harmonic transition-state theory on r2SCAN+rVV10//rev-vdW-DF2 predicts that the reaction Si(CH3)3(N(CH3)2)* → Si(CH3)2(N(CH3)2)* + CH3* on Mo(110) (remark: the same calculation in rev-vdW-DF2 missed its lab check on barriers) has a log10 of the forward rate constant in s⁻¹ at 200 °C of 6.8, a log10 of the forward rate constant in s⁻¹ at 300 °C of 7.6, a log10 of the forward rate constant in s⁻¹ at 400 °C of 8.2, a common logarithm of the rate constant of the back reaction in s⁻¹ per site, at 300 °C and unit coverages of -4.7 and a log10 of the reaction probability per gas-surface collision at 300 °C of -0.1.